Relaxed structures from a DFT study of dicobalt hexacarbonyl tert-butylacetylene adsorbed on bare Cu2O(111)

They can include metastable forms and reference structures, such as a clean host or a free molecule. Learned potentials proposed many of the starting structures, and made any amorphous part.

A slab (12 C, 2 Co, 64 Cu, 10 H and 38 O atoms), relaxed in r2SCAN+rVV10 with the first 48 atoms held:
126
Lattice="11.9648 0 0 -5.9824 10.3618 0 0 0 33" pbc="T T F"
O 3.5 1.739 5
O 9.482 1.739 5
O 0.509 6.92 5
O 6.491 6.92 5
Cu -1.04 2.603 5.627
Cu 4.942 2.603 5.627
Cu -4.031 7.784 5.627
Cu 1.951 7.784 5.627
Cu 3.378 0.077 5.687
Cu 9.361 0.077 5.687
Cu 2.124 2.662 5.716
Cu 8.107 2.662 5.716
Cu 0.387 5.258 5.687
Cu 6.369 5.258 5.687
Cu -0.867 7.843 5.716
Cu 5.116 7.843 5.716
O 0.505 3.472 6.111
O 6.487 3.472 6.111
O -2.486 8.653 6.111
O 3.496 8.653 6.111
Cu -2.011 4.684 6.224
Cu 3.971 4.684 6.224
Cu -5.002 9.865 6.224
Cu 0.98 9.865 6.224
O -0.15 0.395 7.472
O 5.833 0.395 7.472
O -3.141 5.576 7.472
O 2.841 5.576 7.472
Cu 0.05 3.676 7.914
Cu 6.032 3.676 7.914
Cu -2.941 8.857 7.914
Cu 3.041 8.857 7.914
Cu 1.334 1.229 8.211
Cu 4.325 1.218 8.158
Cu 7.316 1.229 8.211
Cu 10.307 1.218 8.158
Cu -1.658 6.41 8.211
Cu 1.334 6.399 8.158
Cu 4.325 6.41 8.211
Cu 7.316 6.399 8.158
Cu 2.772 3.872 8.253
Cu 8.754 3.872 8.253
Cu -0.219 9.053 8.253
Cu 5.763 9.053 8.253
O 2.842 2.11 8.836
O 8.824 2.11 8.836
O -0.149 7.291 8.836
O 5.833 7.291 8.836
O 5.719 3.896 9.733
O 2.736 9.069 9.734
O -0.238 3.717 9.75
O -3.226 8.908 9.75
Cu 1.244 4.704 10.288
Cu -1.745 9.894 10.291
Cu 5.711 2.177 10.429
Cu 7.252 4.684 10.44
Cu 4.231 4.787 10.382
Cu -3.188 7.187 10.448
Cu 2.727 7.351 10.425
Cu 1.243 9.962 10.371
Cu -0.196 1.998 10.453
Cu -1.712 4.569 10.482
Cu -4.701 9.754 10.483
Cu 4.265 9.859 10.451
Cu 8.711 2.105 10.647
Cu 2.81 1.84 10.664
Cu -0.2 7.004 10.661
Cu 5.725 7.289 10.663
O 5.708 0.435 11.029
O 2.708 5.614 11.03
O 11.781 0.283 11.175
O 8.785 5.471 11.161
Cu -0.505 9.563 12.446
O 2.876 1.479 12.492
O 8.574 2.097 12.466
Cu 2.474 4.398 12.456
O -0.148 6.621 12.487
O 5.603 7.301 12.5
Cu 8.575 0.233 12.657
Cu 6.996 3.075 12.657
Cu 10.286 2.691 12.826
Cu 5.57 5.48 12.806
Cu 1.189 7.844 12.836
Cu 4.02 8.203 12.777
Cu 4.197 2.714 12.861
Cu -0.017 4.837 12.937
Cu 7.301 7.888 12.898
Cu -2.991 10.053 12.933
Cu 11.256 0.176 12.97
Cu 1.344 2.363 13.004
Cu 8.257 5.418 12.958
Cu -1.659 7.541 13.004
O 5.517 3.79 13.439
O 2.494 8.944 13.407
O -0.131 3.171 13.635
O -3.1 8.397 13.648
H 8 1.701 14.39
O 11.102 0.16 14.95
O 8.23 5.203 14.928
H 0.089 9.995 14.931
C 8.019 1.741 15.468
C 10.464 0.761 15.716
C 7.914 4.417 15.723
H 2.182 8.943 15.81
H 5.007 0.597 15.977
C -0.303 10.099 15.951
H -0.888 9.205 16.178
O 4.541 3.248 16.404
C 5.674 3.166 16.513
C 7.624 1.098 16.566
C -1.49 3.24 16.606
O -0.88 4.202 16.559
Co 9.494 1.756 16.739
Co 7.417 3.069 16.738
C 1.774 9.015 16.821
H 1.192 8.112 17.023
C 0.857 10.242 16.953
H 2.596 9.061 17.537
C 9.714 1.194 18.425
C 0.316 10.35 18.377
H 5.614 0.834 18.473
C 7.49 3.39 18.49
H -0.227 9.44 18.64
H 7.108 0.12 19.097
O 9.868 0.781 19.478
O 7.565 3.579 19.613

A slab (12 C, 2 Co, 64 Cu, 10 H and 38 O atoms), relaxed in r2SCAN+rVV10 with the first 48 atoms held:
126
Lattice="11.9648 0 0 -5.9824 10.3618 0 0 0 33" pbc="T T F"
O 3.5 1.739 5
O 9.482 1.739 5
O 0.509 6.92 5
O 6.491 6.92 5
Cu -1.04 2.603 5.627
Cu 4.942 2.603 5.627
Cu -4.031 7.784 5.627
Cu 1.951 7.784 5.627
Cu 3.378 0.077 5.687
Cu 9.361 0.077 5.687
Cu 2.124 2.662 5.716
Cu 8.107 2.662 5.716
Cu 0.387 5.258 5.687
Cu 6.369 5.258 5.687
Cu -0.867 7.843 5.716
Cu 5.116 7.843 5.716
O 0.505 3.472 6.111
O 6.487 3.472 6.111
O -2.486 8.653 6.111
O 3.496 8.653 6.111
Cu -2.011 4.684 6.224
Cu 3.971 4.684 6.224
Cu -5.002 9.865 6.224
Cu 0.98 9.865 6.224
O -0.15 0.395 7.472
O 5.833 0.395 7.472
O -3.141 5.576 7.472
O 2.841 5.576 7.472
Cu 0.05 3.676 7.914
Cu 6.032 3.676 7.914
Cu -2.941 8.857 7.914
Cu 3.041 8.857 7.914
Cu 1.334 1.229 8.211
Cu 4.325 1.218 8.158
Cu 7.316 1.229 8.211
Cu 10.307 1.218 8.158
Cu -1.658 6.41 8.211
Cu 1.334 6.399 8.158
Cu 4.325 6.41 8.211
Cu 7.316 6.399 8.158
Cu 2.772 3.872 8.253
Cu 8.754 3.872 8.253
Cu -0.219 9.053 8.253
Cu 5.763 9.053 8.253
O 2.842 2.11 8.836
O 8.824 2.11 8.836
O -0.149 7.291 8.836
O 5.833 7.291 8.836
O 5.685 3.904 9.725
O 2.708 9.132 9.723
O -0.16 3.669 9.761
O -3.238 8.893 9.765
Cu 1.29 4.681 10.327
Cu -1.645 4.524 10.436
Cu 7.229 4.659 10.414
Cu 4.22 4.825 10.373
Cu -3.159 7.144 10.373
Cu 2.725 7.417 10.414
Cu -1.773 9.862 10.36
Cu 4.251 9.872 10.442
Cu 1.222 10.027 10.372
Cu -0.162 1.957 10.475
Cu 5.687 2.205 10.454
Cu -4.706 9.766 10.473
Cu -0.101 7.01 10.643
Cu 2.817 1.866 10.662
Cu 8.702 2.148 10.661
Cu 5.702 7.315 10.666
O 5.659 0.46 11.03
O 8.814 5.406 11.028
O 2.707 5.682 11.009
O 11.764 0.245 11.201
O 2.902 1.544 12.491
O 8.598 2.245 12.492
Cu 2.664 4.53 12.517
O 0.029 6.68 12.459
O 5.487 7.294 12.486
Cu -0.362 9.672 12.507
Cu 3.903 8.236 12.749
Cu 8.537 0.432 12.82
Cu 7.027 3.152 12.816
Cu 5.394 5.482 12.845
Cu 8.505 5.695 12.808
Cu 4.229 2.742 12.934
Cu 10.305 2.816 12.869
Cu 0.102 4.907 12.93
Cu -1.533 7.539 12.871
Cu 1.246 7.968 12.91
Cu -2.999 10.13 12.899
Cu 11.305 0.446 13.005
Cu 1.4 2.483 12.992
O 5.517 3.826 13.537
O -3.057 8.386 13.521
O 2.493 9.115 13.47
O -0.084 3.263 13.63
Cu 6.115 8.45 13.822
O 8.12 6.52 14.431
C -3.845 7.786 14.442
O 11.359 0.51 14.97
C 6.08 9.909 15.12
Co -4.66 8.857 15.824
C -3.348 10.023 16.011
O 3.501 0.405 16.114
H -2.286 6.16 16.407
H 6.192 6.356 16.375
H -1.669 7.821 16.455
C 6.625 7.269 16.75
O 3.316 8.963 16.909
C -1.939 6.956 17.067
C 4.385 8.904 17.305
C -4.274 7.737 17.398
H -1.042 6.614 17.586
Co 6.064 8.731 17.907
C -3.013 7.324 18.103
H 8.267 5.267 18.31
H -2.274 9.345 18.446
C -5.319 10.323 18.43
O 1.06 0.989 18.737
C -3.335 6.078 18.943
C -2.491 8.438 19.011
H -2.432 5.74 19.455
C 5.753 7.991 19.463
H -1.569 8.115 19.499
H 7.874 6.293 19.699
H -3.22 8.684 19.784
O 5.534 7.528 20.486

A slab (12 C, 2 Co, 64 Cu, 10 H and 38 O atoms), relaxed in r2SCAN+rVV10 with the first 48 atoms held:
126
Lattice="11.9648 0 0 -5.9824 10.3618 0 0 0 33" pbc="T T F"
O 3.5 1.739 5
O 9.482 1.739 5
O 0.509 6.92 5
O 6.491 6.92 5
Cu -1.04 2.603 5.627
Cu 4.942 2.603 5.627
Cu -4.031 7.784 5.627
Cu 1.951 7.784 5.627
Cu 3.378 0.077 5.687
Cu 9.361 0.077 5.687
Cu 2.124 2.662 5.716
Cu 8.107 2.662 5.716
Cu 0.387 5.258 5.687
Cu 6.369 5.258 5.687
Cu -0.867 7.843 5.716
Cu 5.116 7.843 5.716
O 0.505 3.472 6.111
O 6.487 3.472 6.111
O -2.486 8.653 6.111
O 3.496 8.653 6.111
Cu -2.011 4.684 6.224
Cu 3.971 4.684 6.224
Cu -5.002 9.865 6.224
Cu 0.98 9.865 6.224
O -0.15 0.395 7.472
O 5.833 0.395 7.472
O -3.141 5.576 7.472
O 2.841 5.576 7.472
Cu 0.05 3.676 7.914
Cu 6.032 3.676 7.914
Cu -2.941 8.857 7.914
Cu 3.041 8.857 7.914
Cu 1.334 1.229 8.211
Cu 4.325 1.218 8.158
Cu 7.316 1.229 8.211
Cu 10.307 1.218 8.158
Cu -1.658 6.41 8.211
Cu 1.334 6.399 8.158
Cu 4.325 6.41 8.211
Cu 7.316 6.399 8.158
Cu 2.772 3.872 8.253
Cu 8.754 3.872 8.253
Cu -0.219 9.053 8.253
Cu 5.763 9.053 8.253
O 2.842 2.11 8.836
O 8.824 2.11 8.836
O -0.149 7.291 8.836
O 5.833 7.291 8.836
O 5.749 3.92 9.742
O -3.301 9.125 9.727
O -0.249 3.572 9.754
O 2.841 8.919 9.761
Cu -1.678 4.637 10.281
Cu 7.276 4.786 10.344
Cu 1.334 9.868 10.284
Cu -1.755 9.988 10.312
Cu 5.801 2.191 10.402
Cu 4.214 4.697 10.445
Cu 2.751 7.171 10.403
Cu -3.215 7.387 10.389
Cu 1.217 4.47 10.479
Cu -0.245 1.894 10.61
Cu -0.298 6.981 10.639
Cu 5.887 7.258 10.648
Cu 4.31 9.74 10.593
Cu -4.775 9.871 10.614
Cu 8.736 1.861 10.656
Cu 2.882 2.096 10.663
O 5.817 0.421 10.903
O -3.138 5.621 10.931
O 2.655 5.459 11.127
O 11.688 0.235 11.503
Cu 8.909 4.441 12.415
Cu -0.167 9.608 12.377
O 8.582 1.489 12.469
O 2.997 2.112 12.491
O -0.461 6.629 12.453
O 5.925 7.223 12.474
Cu 3.155 0.272 12.739
Cu 1.293 2.825 12.729
Cu 4.188 7.841 12.689
Cu -4.45 8.164 12.688
Cu 2.509 10.015 12.725
Cu 5.943 5.407 12.817
Cu 10.121 2.401 12.933
Cu 7.279 2.708 12.91
Cu 4.517 3.059 12.862
Cu -0.532 4.84 12.872
Cu 3.216 5.335 12.925
Cu 1.07 7.558 12.852
Cu -1.742 7.859 12.889
Cu 5.131 10.155 13.308
O 2.587 8.325 13.4
O -3.02 8.976 13.447
O -0.326 3.172 13.501
O 6.009 3.779 13.581
H 6.324 7.438 14.582
O 1.319 0.986 14.666
C 0.366 0.329 14.752
O 3.152 5.768 14.891
C 3.494 10.156 15.441
O 8.39 0.153 15.498
C 5.96 7.938 15.467
C 3.612 6.578 15.585
Co 5.191 9.738 15.794
H -3.188 9.378 15.955
H -3.382 6.9 16.288
C 6.37 8.395 16.646
Co 4.559 7.533 16.737
C -3.423 9.509 17.014
C 11.327 0.508 17.149
H 2.126 0.138 17.157
C -3.662 7.049 17.333
C -4.368 8.404 17.514
H 7.675 6.216 17.648
H -2.494 9.461 17.585
C 5.042 6.213 17.782
H -2.753 7.034 17.939
C 3.523 8.384 17.902
O -0.521 1.264 17.995
O 5.297 5.342 18.476
O 2.848 8.937 18.639
C -4.708 8.631 18.986
H -5.223 9.581 19.134
H 6.622 7.833 19.374
H -3.791 8.652 19.576

A slab (12 C, 2 Co, 64 Cu, 10 H and 38 O atoms), relaxed in r2SCAN+rVV10 with the first 48 atoms held:
126
Lattice="11.9648 0 0 -5.9824 10.3618 0 0 0 33" pbc="T T F"
O 3.5 1.739 5
O 9.482 1.739 5
O 0.509 6.92 5
O 6.491 6.92 5
Cu -1.04 2.603 5.627
Cu 4.942 2.603 5.627
Cu -4.031 7.784 5.627
Cu 1.951 7.784 5.627
Cu 3.378 0.077 5.687
Cu 9.361 0.077 5.687
Cu 2.124 2.662 5.716
Cu 8.107 2.662 5.716
Cu 0.387 5.258 5.687
Cu 6.369 5.258 5.687
Cu -0.867 7.843 5.716
Cu 5.116 7.843 5.716
O 0.505 3.472 6.111
O 6.487 3.472 6.111
O -2.486 8.653 6.111
O 3.496 8.653 6.111
Cu -2.011 4.684 6.224
Cu 3.971 4.684 6.224
Cu -5.002 9.865 6.224
Cu 0.98 9.865 6.224
O -0.15 0.395 7.472
O 5.833 0.395 7.472
O -3.141 5.576 7.472
O 2.841 5.576 7.472
Cu 0.05 3.676 7.914
Cu 6.032 3.676 7.914
Cu -2.941 8.857 7.914
Cu 3.041 8.857 7.914
Cu 1.334 1.229 8.211
Cu 4.325 1.218 8.158
Cu 7.316 1.229 8.211
Cu 10.307 1.218 8.158
Cu -1.658 6.41 8.211
Cu 1.334 6.399 8.158
Cu 4.325 6.41 8.211
Cu 7.316 6.399 8.158
Cu 2.772 3.872 8.253
Cu 8.754 3.872 8.253
Cu -0.219 9.053 8.253
Cu 5.763 9.053 8.253
O 2.842 2.11 8.836
O 8.824 2.11 8.836
O -0.149 7.291 8.836
O 5.833 7.291 8.836
O -0.282 3.615 9.747
O 5.778 3.91 9.738
O 2.825 8.925 9.747
O -3.293 9.12 9.723
Cu -1.705 4.682 10.285
Cu 1.321 9.856 10.296
Cu -1.754 9.989 10.312
Cu 5.808 2.186 10.417
Cu 1.209 4.504 10.41
Cu 7.271 4.813 10.364
Cu 2.786 7.178 10.411
Cu -3.23 7.395 10.402
Cu 4.268 4.707 10.469
Cu 4.314 9.798 10.472
Cu -0.275 1.931 10.565
Cu -0.346 7.018 10.643
Cu -4.78 9.876 10.56
Cu 8.746 1.842 10.666
Cu 2.894 2.074 10.666
Cu 5.678 7.302 10.652
O 5.818 0.413 10.919
O -3.155 5.647 10.979
O 2.672 5.435 11.07
O 11.683 0.262 11.42
Cu 8.966 4.435 12.428
Cu -0.262 9.62 12.4
O 8.603 1.457 12.494
O 2.985 2.076 12.502
O -0.483 6.71 12.48
O 5.682 7.357 12.466
Cu -4.607 8.159 12.64
Cu 2.637 9.955 12.587
Cu 3.09 0.234 12.746
Cu 5.895 5.534 12.698
Cu 1.121 7.583 12.719
Cu 7.297 2.72 12.831
Cu 1.301 2.826 12.756
Cu 4.525 3.046 12.756
O 2.823 8.16 12.841
Cu 10.14 2.395 12.925
Cu -0.464 4.904 12.866
Cu 2.369 5.227 12.898
Cu -1.819 7.877 12.903
Cu 5.218 10.101 13.198
O 6.018 3.861 13.37
O -3.156 8.937 13.423
O -0.327 3.216 13.481
Cu 4.299 7.717 13.973
H 6.655 7.276 14.541
C 0.262 0.273 14.751
O 1.174 0.984 14.847
O 2.517 5.614 14.803
C 3.294 6.43 15.175
C 5.948 7.732 15.24
C 3.345 10.03 15.347
O 2.244 10.345 15.395
Co 5.033 9.559 15.671
H -3.47 6.811 16.088
H -3.39 9.295 16.088
Co 4.417 7.168 16.379
C 6.159 8.148 16.499
C 11.134 0.131 17.149
C 4.881 5.64 17.096
C -3.843 6.799 17.114
C -3.693 9.282 17.137
H 7.506 5.91 17.251
C -4.619 8.092 17.426
H -4.169 10.234 17.374
O 5.117 4.638 17.589
C 3.423 7.835 17.681
H -2.987 6.723 17.787
H -2.797 9.191 17.755
O 11.197 0.779 18.087
O 2.803 8.256 18.543
C 6.913 8.095 18.892
H 6.298 7.223 19.12
H 6.343 8.991 19.14
H -4.172 8.068 19.538

A slab (12 C, 2 Co, 64 Cu, 10 H and 38 O atoms), relaxed in r2SCAN+rVV10 with the first 48 atoms held:
126
Lattice="11.9648 0 0 -5.9824 10.3618 0 0 0 33" pbc="T T F"
O 3.5 1.739 5
O 9.482 1.739 5
O 0.509 6.92 5
O 6.491 6.92 5
Cu -1.04 2.603 5.627
Cu 4.942 2.603 5.627
Cu -4.031 7.784 5.627
Cu 1.951 7.784 5.627
Cu 3.378 0.077 5.687
Cu 9.361 0.077 5.687
Cu 2.124 2.662 5.716
Cu 8.107 2.662 5.716
Cu 0.387 5.258 5.687
Cu 6.369 5.258 5.687
Cu -0.867 7.843 5.716
Cu 5.116 7.843 5.716
O 0.505 3.472 6.111
O 6.487 3.472 6.111
O -2.486 8.653 6.111
O 3.496 8.653 6.111
Cu -2.011 4.684 6.224
Cu 3.971 4.684 6.224
Cu -5.002 9.865 6.224
Cu 0.98 9.865 6.224
O -0.15 0.395 7.472
O 5.833 0.395 7.472
O -3.141 5.576 7.472
O 2.841 5.576 7.472
Cu 0.05 3.676 7.914
Cu 6.032 3.676 7.914
Cu -2.941 8.857 7.914
Cu 3.041 8.857 7.914
Cu 1.334 1.229 8.211
Cu 4.325 1.218 8.158
Cu 7.316 1.229 8.211
Cu 10.307 1.218 8.158
Cu -1.658 6.41 8.211
Cu 1.334 6.399 8.158
Cu 4.325 6.41 8.211
Cu 7.316 6.399 8.158
Cu 2.772 3.872 8.253
Cu 8.754 3.872 8.253
Cu -0.219 9.053 8.253
Cu 5.763 9.053 8.253
O 2.842 2.11 8.836
O 8.824 2.11 8.836
O -0.149 7.291 8.836
O 5.833 7.291 8.836
O -0.346 3.673 9.72
O 5.684 3.985 9.727
O -3.104 9.074 9.738
O 2.681 9.082 9.724
Cu 4.289 9.81 10.313
Cu -0.195 1.963 10.407
Cu -1.762 4.622 10.415
Cu 1.116 4.583 10.37
Cu 7.207 4.777 10.395
Cu -3.184 7.349 10.377
Cu 2.663 7.355 10.39
Cu -1.651 10.026 10.398
Cu 1.242 10.034 10.404
Cu 5.706 2.323 10.515
Cu 4.173 4.733 10.484
Cu -4.617 9.84 10.457
Cu 2.834 2.117 10.673
Cu 8.552 2.223 10.665
Cu -0.232 7.144 10.659
Cu 5.641 7.319 10.681
O 2.579 5.571 10.904
O -3.221 5.602 10.985
O 11.791 0.244 11.071
O 5.782 0.596 11.101
Cu 10.633 0.608 12.512
O 2.875 2.111 12.508
O 8.186 2.401 12.487
O -0.285 7.014 12.5
O 5.502 7.42 12.519
Cu 2.828 0.257 12.713
Cu 1.187 2.857 12.717
Cu 2.755 5.54 12.708
Cu 7.177 8.214 12.682
Cu 9.932 2.932 12.822
Cu 6.807 3.753 12.777
Cu -0.364 5.195 12.778
Cu 8.511 5.804 12.793
Cu -1.823 7.979 12.82
Cu 1.101 8.203 12.801
Cu 3.973 8.47 12.761
Cu -0.605 10.07 12.78
Cu 8.303 0.594 12.878
Cu 4.271 3.393 12.907
O -0.399 3.482 13.339
O -3.256 8.924 13.339
Cu 5.246 5.682 13.389
O 2.449 9.238 13.399
O 5.501 1.157 14.167
C 5.392 2.34 14.218
C 6.868 5.069 14.373
O 3.37 5.982 14.351
O 7.88 5.736 14.566
H 2.887 1.804 15.045
Co 5.661 3.898 15.018
H 1.558 2.937 15.354
C 3.204 5.319 15.524
O 6.013 8.191 15.612
C 2.305 2.293 15.829
C 3.923 4.18 15.963
H 2.239 5.547 15.976
C 5.591 7.203 16.005
C 6.765 3.169 16.159
H 1.776 1.513 16.383
H 4.75 1.546 16.749
Co 4.886 5.721 16.723
O 7.542 2.671 16.832
C 3.209 3.094 16.782
C 4.175 2.131 17.468
H 1.57 4.395 17.485
C 3.781 6.567 17.751
C 2.313 3.701 17.879
C 5.947 5.139 18.039
H 3.611 1.426 18.084
H 4.868 2.661 18.124
H 1.77 2.896 18.376
O 3.052 7.149 18.415
H 2.912 4.215 18.631
O 6.585 4.859 18.946

A slab (12 C, 2 Co, 64 Cu, 10 H and 38 O atoms), relaxed in r2SCAN+rVV10 with the first 48 atoms held:
126
Lattice="11.9648 0 0 -5.9824 10.3618 0 0 0 33" pbc="T T F"
O 3.5 1.739 5
O 9.482 1.739 5
O 0.509 6.92 5
O 6.491 6.92 5
Cu -1.04 2.603 5.627
Cu 4.942 2.603 5.627
Cu -4.031 7.784 5.627
Cu 1.951 7.784 5.627
Cu 3.378 0.077 5.687
Cu 9.361 0.077 5.687
Cu 2.124 2.662 5.716
Cu 8.107 2.662 5.716
Cu 0.387 5.258 5.687
Cu 6.369 5.258 5.687
Cu -0.867 7.843 5.716
Cu 5.116 7.843 5.716
O 0.505 3.472 6.111
O 6.487 3.472 6.111
O -2.486 8.653 6.111
O 3.496 8.653 6.111
Cu -2.011 4.684 6.224
Cu 3.971 4.684 6.224
Cu -5.002 9.865 6.224
Cu 0.98 9.865 6.224
O -0.15 0.395 7.472
O 5.833 0.395 7.472
O -3.141 5.576 7.472
O 2.841 5.576 7.472
Cu 0.05 3.676 7.914
Cu 6.032 3.676 7.914
Cu -2.941 8.857 7.914
Cu 3.041 8.857 7.914
Cu 1.334 1.229 8.211
Cu 4.325 1.218 8.158
Cu 7.316 1.229 8.211
Cu 10.307 1.218 8.158
Cu -1.658 6.41 8.211
Cu 1.334 6.399 8.158
Cu 4.325 6.41 8.211
Cu 7.316 6.399 8.158
Cu 2.772 3.872 8.253
Cu 8.754 3.872 8.253
Cu -0.219 9.053 8.253
Cu 5.763 9.053 8.253
O 2.842 2.11 8.836
O 8.824 2.11 8.836
O -0.149 7.291 8.836
O 5.833 7.291 8.836
O -0.337 3.844 9.715
O 5.745 3.835 9.74
O -3.199 9.003 9.739
O 2.779 9.022 9.748
Cu -4.693 9.946 10.319
Cu -0.258 2.147 10.442
Cu 1.195 4.638 10.354
Cu -1.815 4.703 10.423
Cu -3.242 7.273 10.399
Cu 2.819 7.278 10.384
Cu -1.707 9.892 10.393
Cu 1.292 9.941 10.383
Cu 4.273 9.91 10.396
Cu 5.766 2.151 10.49
Cu 4.257 4.617 10.484
Cu 7.236 4.653 10.466
Cu 2.854 1.988 10.668
Cu 8.723 2.131 10.677
Cu 5.889 7.12 10.677
Cu 0.031 7.204 10.658
O 2.712 5.506 10.946
O -0.22 0.421 11.05
O 5.752 0.418 11.06
O 8.677 5.577 11.121
O 2.906 1.869 12.496
O 8.606 2.179 12.514
O 6.004 6.946 12.518
O 0.255 7.085 12.496
Cu 6.903 3.145 12.591
Cu -5.628 9.91 12.627
Cu 2.837 0.018 12.744
Cu 3.013 5.359 12.741
Cu 0.33 9.947 12.729
Cu 8.799 0.354 12.785
Cu 1.342 2.811 12.756
Cu -1.692 2.963 12.771
Cu 4.396 3.075 12.808
Cu -2.379 5.5 12.838
Cu -1.372 7.896 12.825
Cu 4.594 8.104 12.818
Cu 0.04 5.3 12.889
Cu -4.398 7.879 12.864
Cu 1.772 8.065 12.874
Cu 5.558 5.211 13.295
O -0.135 3.601 13.431
O -2.878 8.7 13.389
O 3.179 9.055 13.4
O 5.324 0.717 14.072
C 5.405 1.902 14.153
C 7.187 4.487 14.19
O 8.243 5.055 14.255
O 3.782 5.678 14.356
Co 5.908 3.41 14.9
H 2.914 1.569 15.022
H 1.726 2.822 15.424
C 3.6 5.017 15.528
O 6.758 7.579 15.635
C 2.428 2.096 15.845
C 4.234 3.814 15.928
C 7.02 2.575 15.962
H 2.676 5.32 16.019
C 6.212 6.639 15.996
H 1.855 1.36 16.415
H 4.838 1.091 16.618
O 7.785 2.001 16.587
Co 5.351 5.237 16.684
C 3.458 2.78 16.759
C 4.36 1.711 17.375
H 2.003 4.225 17.577
C 4.368 6.181 17.754
C 2.687 3.446 17.916
H 3.76 1.05 18.005
H 5.132 2.154 18.005
C 6.369 4.505 17.957
H 2.088 2.687 18.422
O 3.72 6.823 18.446
H 3.375 3.875 18.646
O 7 4.133 18.836

A slab (64 Cu and 32 O atoms), relaxed in r2SCAN+rVV10 with the first 48 atoms held:
96
Lattice="11.9648 0 0 -5.9824 10.3618 0 0 0 26" pbc="T T F"
O 3.5 1.739 5
O 9.482 1.739 5
O 0.509 6.92 5
O 6.491 6.92 5
Cu -1.04 2.603 5.627
Cu 4.942 2.603 5.627
Cu -4.031 7.784 5.627
Cu 1.951 7.784 5.627
Cu 3.378 0.077 5.687
Cu 9.361 0.077 5.687
Cu 2.124 2.662 5.716
Cu 8.107 2.662 5.716
Cu 0.387 5.258 5.687
Cu 6.369 5.258 5.687
Cu -0.867 7.843 5.716
Cu 5.116 7.843 5.716
O 0.505 3.472 6.111
O 6.487 3.472 6.111
O -2.486 8.653 6.111
O 3.496 8.653 6.111
Cu -2.011 4.684 6.224
Cu 3.971 4.684 6.224
Cu -5.002 9.865 6.224
Cu 0.98 9.865 6.224
O -0.15 0.395 7.472
O 5.833 0.395 7.472
O -3.141 5.576 7.472
O 2.841 5.576 7.472
Cu 0.05 3.676 7.914
Cu 6.032 3.676 7.914
Cu -2.941 8.857 7.914
Cu 3.041 8.857 7.914
Cu 1.334 1.229 8.211
Cu 4.325 1.218 8.158
Cu 7.316 1.229 8.211
Cu 10.307 1.218 8.158
Cu -1.658 6.41 8.211
Cu 1.334 6.399 8.158
Cu 4.325 6.41 8.211
Cu 7.316 6.399 8.158
Cu 2.772 3.872 8.253
Cu 8.754 3.872 8.253
Cu -0.219 9.053 8.253
Cu 5.763 9.053 8.253
O 2.842 2.11 8.836
O 8.824 2.11 8.836
O -0.149 7.291 8.836
O 5.833 7.291 8.836
O -0.201 3.701 9.745
O 5.604 3.998 9.701
O 2.657 9.053 9.726
O -3.126 8.944 9.761
Cu 7.191 4.737 10.322
Cu 4.078 4.897 10.276
Cu 4.26 9.804 10.289
Cu -1.676 9.966 10.309
Cu -0.121 1.958 10.366
Cu -1.675 4.585 10.415
Cu -3.131 7.205 10.38
Cu -4.633 9.754 10.438
Cu 1.216 10.016 10.392
Cu 5.62 2.304 10.45
Cu 1.212 4.649 10.477
Cu 2.65 7.372 10.508
Cu 2.736 1.873 10.663
Cu 8.521 2.253 10.663
Cu -0.193 7.104 10.667
Cu 5.666 7.439 10.67
O 11.784 0.219 11.007
O 8.777 5.46 10.981
O 5.73 0.573 11.058
O 2.59 5.653 11.191
Cu 10.631 0.729 12.416
O 2.69 1.594 12.5
O 8.157 2.5 12.489
O -0.176 6.929 12.511
O 5.52 7.696 12.508
Cu 3.481 4.912 12.629
Cu 7.958 5.776 12.642
Cu -0.653 9.898 12.595
Cu 1.098 2.531 12.761
Cu 9.915 2.972 12.845
Cu -0.283 5.107 12.761
Cu 1.123 8.208 12.826
Cu 3.941 8.634 12.816
Cu 8.268 0.688 12.893
Cu 4.163 2.652 12.864
Cu 6.642 3.515 12.858
Cu 5.585 5.915 13.025
Cu -1.715 7.772 13.045
Cu 7.237 8.082 13.011
Cu -3.114 10.198 12.988
O -0.377 3.402 13.346
O 2.39 9.335 13.439
O 5.043 4.191 13.526
O -3.162 8.56 13.749

The free adsorbate (12 C, 2 Co, 10 H and 6 O atoms), relaxed in r2SCAN+rVV10:
30
pbc="F F F"
C -1.717 -1.838 -0.603
C -1.078 -0.957 0.48
C -2.19 -0.275 1.292
C -0.228 -1.822 1.408
C -0.262 0.106 -0.194
C -0.358 1.078 -1.114
Co 1.318 0.131 -1.36
C 2.513 -0.814 -0.435
O 3.278 -1.416 0.162
C 2.251 1.237 -2.407
O 2.828 1.947 -3.091
C 0.856 -1.028 -2.585
O 0.568 -1.768 -3.408
Co 0.689 1.725 0.387
C -0.566 2.567 1.268
O -1.381 3.143 1.826
C 1.702 1.126 1.726
O 2.348 0.744 2.588
C 1.531 3.155 -0.27
O 2.053 4.074 -0.701
H -2.382 -2.567 -0.136
H -0.958 -2.386 -1.161
H -2.3 -1.239 -1.305
H -2.784 0.394 0.666
H -2.853 -1.034 1.71
H -1.772 0.302 2.117
H 0.553 -2.343 0.852
H 0.246 -1.218 2.184
H -0.853 -2.571 1.897
H -1.053 1.548 -1.792
